DFT results

Formula  System  Theory  Remark  Result
a-TiO₂ (4.1 OH/nm²)  reaction O-H* + Hf(MeCp)2Me(OMe) → O-Hf(MeCp)2(OMe)* + CH4 (Hf(MeCp)2Me(OMe) = methoxo(methyl)bis(methylcyclopentadienyl)hafnium), 1.46 nm² supercell, gas pressure 10 Pa  transition-state theory on HSE06-D3(BJ)//r2SCAN+rVV10  r2SCAN+rVV10 missed its lab check on sticking probabilities; one patch of a glass that a learned potential made  log10(r_net / s⁻¹) per site at 150 °C, competing reactions neglected 4.1; log10(r_net / s⁻¹) per site at 250 °C, competing reactions neglected 4.1; log10(r_net / s⁻¹) per site at 350 °C, competing reactions neglected 4.0; log10(r_net / s⁻¹) per site at 450 °C, competing reactions neglected 3.7
pristine Mo(110)  reaction MoO2Cl2 → MoOCl2* + O* at a full inhibitor layer of butylamine (bound by BuNH2 → C4H10N* + ½ H2; 5.9 per nm²), less one molecule per cell,, 1.54 nm² supercell, gas pressure 10 Pa  transition-state theory on optB88-vdW//r2SCAN+rVV10  not checked against measurements; from a constrained structure, not a true saddle; other bonds change too; the adsorbed precursor is ionized, so this holds only at about one per cell; the top may be a constrained point on the way into the layer; with estimated vibrations  log10(r_net / s⁻¹) per site at 250 °C, competing reactions neglected 4.2; log10(r_net / s⁻¹) per site at 400 °C, competing reactions neglected 4.0; log10(r_net / s⁻¹) per site at 550 °C, competing reactions neglected 3.5